First-principles data

crystal  symmetry  case  method  remark  result
amorphous In-Ga-Zn oxide (In:Ga:Zn = 2:3:1)  -  In atom (bonded to 4 O at 2.06 to 2.14 Å), defect-free, quenched sample 7  HSE06 on r2SCAN geometries  such values missed their lab check, which had only other elements; a learned potential made the glass  ¹¹⁵In NQCC (C_Q) -181 MHz
H2 adsorbed on Mo(110) precovered with 12.5 NH per nm²  -  1.12 nm² cell  r2SCAN+rVV10//rev-vdW-DF2  the same calculation in rev-vdW-DF2 missed its lab check on clean surfaces  energy of adsorption (negative = exothermic) -0.12 eV
H_i near the Al2O3/InP(001) interface with In termination  -  1.5 Å into the InP from interface 2, the lower cation-terminated (001) face of InP against Al2O3, bonded to 1 P at charge +1, bonded to 2 In at charge -1, Fermi level at the VBM of InP, against H2 molecules  DFT (r2SCAN)  one site in one model; not checked against measurements  ΔHf (q = +1) -0.40 eV; ΔHf (q = 0) 1.05 eV; ΔHf (q = -1) 2.29 eV
ordered Hf0.5Zr0.5O2  P-1, triclinic  Mn interstitial defect, chemically ordered alloy  r2SCAN with HSE06 band edges  a lower state may be missing  highest stable defect charge state 4 e
substitutional Sn on an Ga site with added H near the amorphous Al2O3/amorphous InGaZnO4 interface  -  2.5 Å into the a-InGaZnO4 from interface 2  hybrid DFT (HSE06)  one site in one model; one charge is only metastable; the glass itself may hold the carrier; includes a wider rearrangement of the stack; this method missed its lab check  (+2/0) charge transition level above the a-InGaZnO4 VBM 2.82 eV
amorphous Ga-Zn oxide (Ga:Zn = 1:2)  -  O atom (bonded to 2 Ga and 2 Zn; 3.33 Å from the defect) at an O vacancy (charge +2; the missing O was bonded to 2 Ga and 1 Zn; nearest metals Zn at 2.8 Å, Ga at 2.9 Å, Ga at 3.0 Å, Zn at 3.0 Å and Ga at 3.3 Å)  DFT (r2SCAN)  not checked against measurements; a learned potential made the glass; includes a lasting rearrangement of the glass; without the cell's charged background, about 0.2 eV higher per unit of positive charge; with the core hole its sign may differ  initial-state O 1s binding energy relative to the average for oxygen in the defect-free film 0.19 eV; ΔEB(O 1s, initial state) with respect to the same site in the defect-free cell 0.04 eV
vacant As site close to the coherent, pseudomorphic In0.5Al0.5As/In0.5Ga0.5As(001) interface  -  0.7 Å into the In0.5Ga0.5As from interface 1, at a site bonded to 1 Al + 1 Ga + 2 In  DFT (r2SCAN)  one site in one model; one charge is only metastable; the defect moves or rebonds away from this site; not converged with the cell's size; the same calculation in HSE06 missed its lab check  defect transition level (-1/-3) above EV of In0.5Ga0.5As 0.89 eV; defect transition level (-2/-3) above EV of In0.5Ga0.5As 0.86 eV
Hf–O bond cleavage by HCl in the hafnium silicate cluster model Hf(OSiH3)2(OH)-OSiH3 in aqueous solution  -  1 M pre-complexed etchant, +3 explicit H2O, new metal-ligand bond forms first  ωB97M-V/SMD//B3LYP-D4  this method missed its lab check; includes the metal's uptake of water; the metal may hold too few waters; forms with a further bridge, which can be much lower, were left out  electronic energy of the product complex relative to the isolated reactants -123.8 kJ/mol
wet-etch step in which HF and H3O⁺ in water jointly break the Si-O bond of the SiGe cluster model SiH2(GeH3)-OH  -  microsolvated by 3 additional H2O, c(preassociated etchant) = 1 mol/L, associative path  ωB97M-V/C-PCM//B3LYP-D4  this method missed its lab check; no saddle was found, so a constrained structure stands in for it  ΔG of TS2 vs. separated reactants (Si–O cleavage, 25 °C) 21.9 kJ/mol
amorphous In-Zn mixed oxide with a molar In-to-Zn ratio of 1:5  -  O atom (bonded to 1 In and 3 Zn; 3.33 Å from the defect) at two interstitial H from a split H2 (charge 0; as one H on metal and a hydroxyl; the metals nearest to either H are Zn at 1.6 Å, Zn at 2.4 Å, Zn at 2.5 Å, In at 2.6 Å and In at 2.7 Å)  HSE06 on r2SCAN geometries  such values missed their lab check; a learned potential made the glass; includes a lasting rearrangement of the glass  ¹⁷O quadrupolar coupling constant C_Q -2.11 MHz
Sr:Hf0.5Zr0.5O2 in the antipolar Pbca phase, 3.12 cation% Sr, with compensating V_O on 1.56% of O sites  -  in-plane lattice fixed to the polar phase's (111) plane at -1% biaxial strain, most stable orientation of this phase, one Zr16Hf15SrO63 special quasirandom structure  r2SCAN+rVV10  -  cell volume per cation 33.30 Å³; mean of the two in-plane normal stresses (positive in tension) -2.7 GPa
reaction Ti(CH3)(NH2)Cp2* + H* → Ti(NH2)Cp2* + CH4* on N/Ti-terminated TiN(100)  -  -  rev-vdW-DF2  this method missed its lab check  barrier height from the separately adsorbed reactants 0.88 eV
α-Al2O3  R-3c  C on Al's site next to Zr on Al's site, charge +1, spin 1/2, about C3 symmetry, nucleus: O with 1 C at 1.39 Å and 3 Al at 1.96 to 2.21 Å, 1.39 Å from the atom with the most spin, mean of 3 alike  hybrid DFT (HSE06)  this charge is never the stable one  ¹⁷O principal hyperfine coupling constant (smallest in magnitude) -22.1 MHz; intermediate-magnitude principal value of the ¹⁷O hyperfine tensor -24.4 MHz; largest-magnitude principal value of the ¹⁷O hyperfine tensor -61.4 MHz; core correction A1c to the ¹⁷O Fermi-contact hyperfine coupling 7.29 MHz
c-In2O3  -  defect pair of a substitutional C impurity at the O site and a substitutional Mo impurity at the In site, charge +1, on the In site with 6 O at 2.13 to 2.23 Å, atom: Mo with 1 C at 1.78 Å and 5 O at 1.95 to 2.43 Å, part of the defect  r2SCAN ΔSCF  such values missed their lab check, which had only other elements; less sure, as charge may have moved towards the hole  Mo 3d core-level binding energy shift relative to substitutional Mo on the In site in charge state +3 -2.76 eV; final-state contribution to the Mo 3d core-level shift relative to Mo on the In site in charge state +3 0.04 eV
c-[C(CH2CH3)CH2CH2CH2CH] adsorbed on NiAl(100) with Al termination  -  -  rev-vdW-DF2  -  d(C_ads–Al_surf), shortest 2.02 angstrom; longest carbon-carbon bond length in the adsorbate 1.59 angstrom
hydroxylated (0001) slab of wurtzite ZnO (bridging OH: 5.6 nm⁻²)  -  surface O atom (bonded to Zn, and to Si of the adsorbate; accepting an H bond from O; 0.6 Å above the adsorbate-free surface's top heavy atom) beside reacted trisilylamine (split into H8NSi3 (on O and Zn) and H (on Zn)), adsorbed at a surface density of 0.92 × 10¹⁴ per cm²  HSE06 ΔSCF on r2SCAN+rVV10 geometries  its lab check passed, but had no case like this; the slab has an unscreened polarization field; the slab's own field lowers the top's lines by roughly 0.2 eV against the substrate's; other products may be lower  binding energy Eb of the oxygen 1s level with respect to the vacuum level of the surface without adsorbates (calibrated to one measured line) 533.72 eV; O 1s binding energy shift relative to the substrate peak 0.60 eV